Simulation summary

[RPBE//r2SCAN+rVV10] H-terminated Ge(001)-(2×1), reaction GeH2(g) + H* → GeH3* (insertion in a surface bond) at a surface Ge atom, in-plane supercell area 2.56 nm² (remark: not checked against measurements): adsorption energy before reaction (negative if bound) = -0.43 eV, reaction energy (from the separated reactants to the product) = -1.81 eV
[r2SCAN] interfacial C in the Ir(111)/Ta-TaN(0001) coincidence interface (Ta-terminated TaN, WC structure type), energetically preferred interstitial site, solute coverage of one atom per 1.02 nm², surface unit cells matched 16:13, relative rotation 13.9°, 2.7% and 2.7% strain on TaN (remark: not checked against measurements; an idealized interface, with no sites tried inside the TaN): segregation energy from an interstitial site in bulk Ir (negative if bound) = -2.22 eV
[B2GP-PLYP-D3(BJ)//ωB97X-D3(BJ)] gas-phase dissociative ionization e⁻ + Sc(MeCp)2 → Sc(MeCp)⁺ + MeCp + 2 e⁻ (remark: not checked against measurements): thermochemical threshold energy at 0 K = 9.98 eV
[scalar-relativistic LDA] an isolated pair of neutral V and Hf atoms, lowest electronic state found, relative to the separate atoms (remark: not checked against measurements; lacks spin-orbit coupling, which matters here): interaction energy (1 Å apart) = 119.2 eV, interaction energy (1.1 Å apart) = 70.69 eV, interaction energy (1.2 Å apart) = 41.00 eV, interaction energy (1.3 Å apart) = 22.57 eV, interaction energy (1.4 Å apart) = 11.30 eV, interaction energy (1.5 Å apart) = 4.555 eV
[detailed balance with unit sticking on optB88-vdW//rev-vdW-DF2] CH3CH2CH2CH3 adsorbed on Ru(10-11) (remark: the same calculation in rev-vdW-DF2 missed its lab check on binding energies): log10 of the desorption rate constant in s⁻¹ (200 °C) = 9.0, log10 of the desorption rate constant in s⁻¹ (300 °C) = 10.1, log10 of the desorption rate constant in s⁻¹ (400 °C) = 10.9
[r2SCAN+rVV10] a free-standing (101) film of 6 cation layers cut from polar orthorhombic (Pca21) Hf0.5Zr0.5O2, polar axis c, Hf and Zr in alternate planes, bare (remark: not checked against measurements): mean bond length in cation layer 1 (counted from the polarization's positive face) = 2.041 Å, mean bond length in cation layer 2 (counted from the polarization's positive face) = 2.089 Å, mean bond length in cation layer 3 (counted from the polarization's positive face) = 2.118 Å, mean bond length in cation layer 4 (counted from the polarization's positive face) = 2.110 Å, mean bond length in cation layer 5 (counted from the polarization's positive face) = 2.108 Å, mean bond length in cation layer 6 (counted from the polarization's positive face) = 2.058 Å
[rev-vdW-DF2//r2SCAN+rVV10] bare (001) face of tetragonal-phase SrTiO₃, terminated by a SrO plane, etch step *Sr + *OH + HCl(g) → *Sr-Cl + H2O(g) (HCl turning OH into H2O, with its Cl going to Sr; once the site has reacted with 1 HCl), 1.21 nm² slab cell (remark: not checked against measurements; a barrierless path may exist; a higher saddle may lie on the way; the saddle covers only a later part of the step; the saddle covers only part of the step): reverse barrier (from the adsorbed products) = 1.48 eV
[rev-vdW-DF2] bare TiN(100), ordered monolayer of the amine C8H19N (R-NH2 → RNH2*, R = octyl), 4.48 molecules per nm², 2 per cell (remark: not checked against measurements): reaction energy per molecule (from the uncoated surface and the gas, negative if favourable) = -1.41 eV, reaction energy per area (from the uncoated surface and the gas, negative if favourable) = -6.3 eV/nm², work function of the uncoated surface = 3.19 eV
[PBE0-D3(BJ)/SMD//B3LYP-D4] the aqueous cleavage of the W-O bond of WO2(OH)-OWO2OH (a cluster model of WO3) by two HF, 3 further explicit waters, etchant at 1 mol/L, its parts already together, a path on which the metal first binds the new group (remark: this method missed its lab check; the change with temperature is unreliable; rough, as its top isn't a saddle; the metal has fewer neighbors than in many solids, so may react far more easily than its film; the metal may hold too few waters; ωB97M-V's barriers on metals are below measured ones; forms with a further bridge, which can be much lower, were left out): log10 of the Eyring rate per bond in s⁻¹ (80 °C, 1 mol/L of preassociated etchant) = 5.1
[LAK on r2SCAN geometries] amorphous Ga2O3, O atom (bonded to 4 Ga at 1.83 to 2.13 Å), defect-free, quenched sample 2 (remark: such values missed their lab check; a learned potential made the glass): quadrupole coupling C_Q of ¹⁷O = -3.08 MHz
[ωB97X-D3(BJ)] gaseous ReOF⁻, doublet, anion of: fluorooxorhenium: zero-point energy = 0.111 eV
[HSE06 on r2SCAN geometries] a-InGaO (In:Ga = 3:1), O atom (bonded to 2 In and 1 Ga; 1.50 Å from the defect) at interstitial H (charge +1; as a hydroxyl; nearest metals Ga at 2.4 Å, In at 2.5 Å, Ga at 2.5 Å, In at 2.5 Å and In at 2.6 Å) (remark: such values missed their lab check; a learned potential made the glass; the structure isn't a minimum in HSE06): quadrupole coupling C_Q of ¹⁷O = 3.39 MHz
[r2SCAN+rVV10] 6-atom Ti cluster on α-SiO₂(101) (cristobalite) with a surface F density of 4.9 nm⁻², lowest-energy non-flat-lying structure (remark: an atom lies within the surface): shortest Ti-Ti distance within the cluster = 2.39 Å, shortest distance to a surface F atom = 2.03 Å, net Bader charge on the cluster = 2.79 e, net Hirshfeld spin moment on the cluster = 4.0 μB, adhesion energy against the free cluster frozen in this shape (positive if bound) = 4.13 eV
[rev-vdW-DF2] unmodified cobalt (0001), ordered monolayer of the sulfonic acid C4H10O3S (R-SO3H → RSO3* + ½ H2, R = butyl), coverage 4.76 molecules nm⁻², 1 per surface cell (remark: not checked against measurements; uncertain by about 0.2 μB): change in the ferromagnetic slab's spin moment on coating = 0.1 μB per molecule
[r2SCAN] amorphous 1:2:1 indium-gallium-zinc oxide, O atom (bonded to 1 In, 2 Ga and 1 Zn; 3.57 Å from the defect) at an O vacancy (charge +2; the missing O was bonded to 3 Ga; nearest metals Ga at 2.0 Å, Ga at 2.1 Å, Ga at 2.2 Å, Zn at 2.7 Å and Zn at 3.1 Å) (remark: not checked against measurements; a learned potential made the glass; without the cell's charged background, about 0.2 eV higher per unit of positive charge; with the core hole its sign may differ): initial-state O 1s binding-energy shift (relative to its element's mean in the defect-free film) = -0.09 eV, initial-state O 1s binding-energy shift (relative to the same atom without the defect) = -0.21 eV
[HSE06] 4H-carborundum (P6₃mc), (B_C–O_C) defect complex, 4H polytype, charge 0, spin 1/2, on the hexagonal site of C and the quasi-cubic site of C, about Cs symmetry, nucleus: B with 4 Si at 1.89 to 1.96 Å, part of the defect, 3.16 Å from the atom with the most spin (remark: in a test radical the isotropic part was over 25% off the all-electron value): isotropic ¹¹B hyperfine coupling a = -1.33 MHz, axial ¹¹B hyperfine coupling b (A∥ = a + 2b) = 0.67 MHz
[r2SCAN] a-InZnO (In:Zn = 1:3), O atom (bonded to 2 In and 2 Zn; 3.09 Å from the defect) at interstitial H (charge -1; as H on metal; nearest metals Zn at 1.7 Å, Zn at 1.8 Å, In at 2.7 Å, Zn at 2.7 Å and Zn at 2.9 Å) (remark: such values missed their lab check; a learned potential made the glass; usually not the lowest form at this charge): quadrupole coupling C_Q of ¹⁷O = -1.25 MHz, field-gradient asymmetry η = 0.89
[HSE06] V_O near the a-Al₂O₃/a-InGa₃Zn₂O₈ interface, d = 0.8 Å from interface 2 into a-InGa₃Zn₂O₈, first shell 1 Al / 2 Ga (remark: one site in one model): net spin moment (charge state +2) = 0.00 μB, shortest distance across the vacancy, Ga-Ga (charge state +2) = 3.34 Å
[rev-vdW-DF2 with HSE06 band edges] bixbyite indium sesquioxide (Ia-3), S_O defect, Δμi = 0 for all elements, relative to the elemental phases (remark: not checked against measurements): formation energy with Fermi level in mid gap = 2.89 eV, most stable charge with Fermi level in mid gap = 2 e
[r2SCAN+rVV10] (111) slab in vacuum with 5 cation layers cleaved from bulk cubic HfO₂ (space group P-43m), at -4.5% biaxial strain, bare, held to its symmetry (remark: not checked against measurements; keeps its phase only while its symmetry is held): effective coordination number in cation layer 1 (counted from the polarization's positive face) = 6.6, effective coordination number in cation layer 2 (counted from the polarization's positive face) = 7.2, effective coordination number in cation layer 3 (counted from the polarization's positive face) = 7.2, effective coordination number in cation layer 4 (counted from the polarization's positive face) = 7.2, effective coordination number in cation layer 5 (counted from the polarization's positive face) = 6.7
[r2SCAN+rVV10] wurtzite GaN with B on 16.7% of the cation sites, (0001) film at +1% biaxial strain, one quasi-random Ga40B8N48 cell, single domain (remark: not checked against measurements; linear only in small strains): piezoelectric constant e31 = 0.07 C/m², piezoelectric constant e15 = -0.08 C/m², piezoelectric constant e31,f of a clamped film = 0.54 C/m²
[harmonic transition-state theory on r2SCAN+rVV10//rev-vdW-DF2] surface reaction H₂O* + Br* ⟶ HBr* + OH* on the Mo(110) slab (remark: the same calculation in rev-vdW-DF2 missed its lab check on barriers): log10 of the forward rate constant in s⁻¹ (200 °C, per site at unit coverages) = -1.2, log10 of the forward rate constant in s⁻¹ (300 °C, per site at unit coverages) = 1.2, log10 of the forward rate constant in s⁻¹ (400 °C, per site at unit coverages) = 2.9, log10 of the backward rate constant in s⁻¹ (300 °C, per site at unit coverages) = 11.3
[r2SCAN] interstitial O at the coincidence interface of RhAl(110) with O-terminated α-quartz SiO2(0001), one solute atom per 1.25 nm², matched at 10:6 surface cells, rotated by 0°, SiO2 strained by 0.9% and -1.1% (remark: not checked against measurements; an idealized interface, with no sites tried inside the SiO2; the partner has distorted; the conductor would break within itself first; the fracture surfaces are metastable; the bare oxygen-rich face may have a lower form): free-surface segregation energy from an interstitial site in bulk RhAl (negative if bound) (solute on the RhAl fracture surface) = -3.71 eV
[CCSD(T)//ωB97X-D3(BJ)] electron-impact ion-pair formation from gas-phase CF₃Cl giving CF₃⁺ and Cl⁻ (remark: not checked against measurements): thermochemical threshold energy at 0 K = 9.19 eV